DFT results

HSEsol predicts that the (100) surface of YIrZn in Cmcm (8.3 Å film) has a computed E_gap of 0.00 eV.
HSE06 hybrid DFT gives MgHgZn6S4Se4 in No. 42 a computed E_gap of 2.26 eV.
HSE06 hybrid DFT predicts that Hf4Cu4Ge2Si2Bi3Sb in Fmm2 has a computed E_gap of 0.00 eV.
As measured, bulk AuAl (monoclinic B31, P21/m) has a band gap of 0 eV (metallic, no gap). HSE06 hybrid DFT predicts that the (101) surface of AuAl in I4/mcm (10.5 Å film) has a computed E_gap of 0.00 eV.